First-principles data

HMgNa$_{3}$O$_{8}$P$_{2}$ [P$\bar{1}$] / HSEsol / theoretical largest spacing between adjacent energy levels near the Fermi level: 6.911 eV / theoretical electronic gap between occupied and empty levels: 6.911 eV
Ge$_{3}$SiTi$_{2}$ [C222], neutral Ge on the Si site, pure-element reservoirs, 36-atom supercell / DFT-LDA (remark: doubtful: it includes the strain energy of another functional's geometry) / formation energy E$_{f}$: 0.1 eV
AgCsKSb [P2$_{1}$/m], Bi replacing Sb, 1/8 substitution / DFT (PBEsol) / theoretical largest spacing between adjacent energy levels near the Fermi level: 1.014 eV / theoretical electronic gap between occupied and empty levels: 1.014 eV
Pb$_{4}$SSe$_{3}$(010) surface [C2/m], d$_{slab}$ = 4.3 Å / HISS / theoretical bandgap: 2.4 eV
H$_{5}$Rb$_{3}$Zn [I4/mcm], Sb replacing Zn, 1/4 substitution / HISS / theoretical electronic gap between occupied and empty levels: 1.608 eV / total spin moment m$_{s}$ of the cell: 1 μB / highest spin magnetic moment among all atomic sites: 0.233 μB
CoCu [R$\bar{3}$m], Au replacing Cu (next to 3 Co and 9 Cu), 25% Au substitution / MS-PBEl / electronic density of states near the Fermi level (within about 0.4 eV): 0.637 states/eV per atom / spin polarisation in the vicinity of the Fermi level: -53.34 % / total spin moment m$_{s}$ of the cell: 7.084 μB / highest spin magnetic moment among all atomic sites: 1.864 μB
Au$_{4}$Fe$_{2}$Pd$_{3}$ [C2/m] / r2SCAN meta-GGA / heat of formation: -0.1 eV/atom
AlAuTa$_{2}$(110) surface [P4/mmm], d$_{slab}$ = 6.0 Å / BEEF-vdW / surface energy σ: 2.2 J/m²
BeSeTe$_{2}$Zn$_{2}$(11$\bar{2}$0) surface [P3m1], d$_{slab}$ = 10.2 Å / HISS / ionization potential (IP): 6.2 eV
In$_{5}$P$_{4}$Sb(010) surface [Cm], d$_{slab}$ = 8.5 Å / HSE06 hybrid DFT / mean nearest-neighbour (NN) spacing: 2.557 Å / vertical distance between the film's topmost and bottommost nuclei: 7.472 Å / shortest interatomic distance: 2.514 Å
TaNiB [Cmcm], (001) surface, 9.1 Å film / r2SCAN+rVV10 (remark: doubtful: it includes the strain energy of another functional's geometry) / surface energy σ: 3.6 J/m²
HfO2 [P42/nmc], (101) surface, 11.7 Å film / r2SCAN meta-GGA / ionization potential (IP): 7.0 eV
Ca3SbBr3 [Pm-3m] / SCAN / hole eff. mass (directional harmonic avg.): 0.365 m_e / median photon energy hν for optical transitions: 5.592 eV
TiV$_{3}$(001) surface [Cmcm], d$_{slab}$ = 4.2 Å / HSEsol / theoretical bandgap: 0.0 eV
SbSc$_{5}$Sn$_{2}$ [I4/mcm], neutral Sc monovacancy (14-fold site), 32 atoms per supercell / r2SCAN meta-GGA (remark: doubtful: the average over energy may be far from the value at the Fermi level itself, and can even change the other way) / electronic density of states near the Fermi level (within about 0.4 eV): 0.954 states/eV per atom
LuSbI$_{6}$ [C2] / r2SCAN+D4 / theoretical bandgap: 2.7 eV
CuPt-ordered AsGa$_{2}$P(11$\bar{2}$0) surface [R3m], d$_{slab}$ = 7.8 Å / DFT (PBEsol) / electron affinity χ: 4.1 eV
GeMoSi(110) surface [P4/mmm], d$_{slab}$ = 6.9 Å / PET-OMat-S (machine-learned potential) / surface energy σ: 1.7 J/m²
Hf$_{2}$S$_{3}$Se$_{3}$Ti [R3] / r2SCAN+D3(BJ) / V/N: 23 Å³ per atom
AlMg$_{14}$Zr [Amm2], Au replacing Mg (site 5 of 7), 1/28 substitution / r2SCAN meta-GGA / lattice parameter a: 10.07 Å / cell parameter along the b axis: 6.163 Å / c: 11.05 Å / ⟨d$_{NN}$⟩ (dopant site, 12-fold coordination): 3.066 Å / change in average atomic volume: -2.245 %
AuCMn$_{2}$ [R$\bar{3}$m] / r2SCAN meta-GGA / electronic density of states near the Fermi level (within about 0.4 eV): 0.383 states/eV per atom / spin polarisation in the vicinity of the Fermi level: -45.53 % / highest spin magnetic moment among all atomic sites: 2.829 μB
Fe4Pt5Ni [P4/mmm], (101) surface, 10.6 Å film / EAM (force field) / surface energy σ: 2.7 J/m²
Mo$_{8}$Ru(110) surface [I4/mmm], d$_{slab}$ = 13.2 Å / r2SCAN+SOC (remark: doubtful: it includes the strain energy of another functional's geometry) / surface energy σ: 3.1 J/m²
AsCa$_{4}$P$_{7}$ [Cm] / DFT (PBEsol) / heat of formation: -0.8 eV/atom